First-principles data

## Hf2PtPd in Cmmm, on the lattice of Ti2PtPd
r2SCAN results
electronic DOS in a window of about ±0.2 eV centered on the Fermi energy: 0.668 states/eV per atom
avg. Fermi velocity vF: 6.138 10⁵ m/s

## ordered Na0.5Cs0.5LaTe2 in P2/m
r2SCAN results
remark: doubtful
conduction-band effective mass: 0.58 mₑ

## Mn2CoAl in P4mm
MACE-MPA-0 (machine-learned potential) results
softest optical mode frequency at q = 0 (negative if unstable): 158.4 cm-1

## In2GaSb3 in P3m1
MACE-MPA-0 (machine-learned potential) results
E_f: -0.12 eV/atom

## Ti4C5 in I4/m
HSE06 results
cell volume per atom: 11.0 Å3/atom

## HfNbAsP in P-6m2, on the lattice of HfZrAsP
OFR2 results
computed Eg: 0.00 eV

## ordered Ga0.6Al0.4As0.6P0.4 in Cm, +2.25% shear strain between [001] and [010]
SG4 results
computed Eg^dir: 1.261 eV

## Ge2As2Te5 in P-3m1, -0.75% uniaxial strain along [11-20]
r²SCAN+rVV10 results
lattice parameter a: 4.109 angstrom
cell length c: 16.91 angstrom
D_calc: 6.295 g cm⁻³
average nearest-neighbour interatomic distance: 2.879 angstrom
shortest As–neighbor distance in the first coordination shell: 2.819 angstrom
maximum first-shell bond length around arsenic: 3.013 angstrom
experimental value: unstrained Ge2As2Te5 (trigonal, P-3m1): a = 4.084, c = 17.01 Å, density 6.3 g/cm³ (X-ray density)

## MgBeGe2Sb4 in I-4
r2SCAN results
cell volume per atom: 28.4 Å3/atom

## ordered PtS1.5Te0.5 in P3m1
HSE06+D3(BJ) results
remark: doubtful: it relaxed to a cell whose proportions differ from the given one's by over 8%
cell volume per atom: 18.1 Å3/atom

## BaCaSbBr in R-3m
PET-OMat-S (machine-learned potential) results
remark: without LO-TO splitting
maximum zone-center phonon frequency (no LO-TO splitting): 179 cm-1

## SrAuO2 in C2/m
MACE-MPA-0+D3(BJ) (machine-learned potential) results
E_f: -1.69 eV/atom

## Cu2ZnGeTeS3 in Cm
r2SCAN results
conduction-band effective mass: 0.13 mₑ

## GdCuO2 in P63/mmc
HSE06 results
conduction-band effective mass: 0.69 mₑ

## Al2ZrO5 in Cmcm
PBEsol results
speed of sound (shear waves, polycrystal): 4.317 km/s
θD from the mean sound velocity: 642.9 K

## CsSiSe3 in P-1
TASK results
remark: doubtful
conduction-band effective mass: 1.72 mₑ

## FeNi2ZnN in P4/mmm
HSE06 results
remark: doubtful: the cells may be in different spin or electronic states, so their differences needn't come from the stated change
net magnetization: 0.55 μB/atom

## Cu2SnSb in R-3m
PBEsol results
remark: without LO-TO splitting
maximum zone-center phonon frequency (no LO-TO splitting): 164 cm-1

## Ag2PbBr4 in C2/m, -0.75% biaxial strain in the (010) plane
r2SCAN results
remark: doubtful: it relaxed to a cell whose proportions differ from the given one's by over 8%
softest optical mode frequency at q = 0 (negative if unstable): 19.53 cm-1

## NbCoRuSi2 in I-4m2
HSE06 results
remark: doubtful: the cells may be in different spin or electronic states, so their differences needn't come from the stated change
softest optical mode frequency at q = 0 (negative if unstable): 89.54 cm-1

## NaRa2O6I in Fm-3m
r²SCAN+D3(BJ) results
cell volume per atom: 15.1 Å3/atom

## ScTiZr6Cu4 in I4mm, +2.4% biaxial strain in the (001) plane, other dimensions held
SevenNet-l3i5 (machine-learned potential) results
softest optical mode frequency at q = 0 (negative if unstable): 39.09 cm-1

## ordered ZrZnAl1.5In0.5 in Fmmm
r²SCAN+SOC results
remark: doubtful: it includes the strain energy of another functional's geometry
E_f: -0.45 eV/atom

## ordered BeZn1.5Cd0.5Se2Te in P1
r²SCAN+SOC results
E_f: -0.70 eV/atom

## ordered V3W0.5Mo0.5 in P4/mmm
PET-OMAD-S (machine-learned potential) results
cell volume per atom: 13.5 Å3/atom

## Al4AsSb3 in P-4m2
PBEsol results
remark: doubtful
orientationally averaged electronic relative permittivity εr,∞: 11.83
zero-frequency electronic refractive index (directional average): 3.440

## Ca3Ag2Ga in Cmmm
PBEsol results
speed of sound (longitudinal, polycrystalline): 3.968 km/s
speed of sound (shear waves, polycrystal): 2.216 km/s
θD from the mean sound velocity: 255.0 K

## Cs2MoOCl5 in I4mm
HSE06 results
computed Eg: 2.71 eV

## In7P2As2Sb3 in I-4m2
PBEsol results
remark: without LO-TO splitting
maximum zone-center phonon frequency (no LO-TO splitting): 289 cm-1

## ZrAuZnSn in Pmmm
SCAN results
E_f: -0.50 eV/atom

## Y2AsN in P4/mmm, at 10 GPa
r2SCAN results
cell volume per atom: 18.5 Å3/atom

## BaSc3Al8 in P3m1
LDA results
remark: doubtful: it includes the strain energy of another functional's geometry
E_f: -0.34 eV/atom